Compound; Symmetry; Case; Functional; Remark; Result
RuAu4; R-3m; +0.75% isotropic strain within the (0001) plane; PBE; -; mean atomic volume 17 Å³/atom
Co2PtAl4; Cm; -; WC; -; "electronic DOS in a window of about ±0.2 eV centered on the Fermi energy 0.600 states/eV per atom; spin polarisation of the electronic states near the Fermi level -33.52 %; largest on-site spin moment 0.594 μB"
Ti4Si3Ge; Fmmm; -; LDA; doubtful: it includes the strain energy of another functional's geometry; formation energy -0.6 eV per atom
Mg2CdWSe6; Imm2; -; LDA; -; lowest q = 0 optical phonon frequency ν_opt (minus sign if imaginary) 15.71 cm⁻¹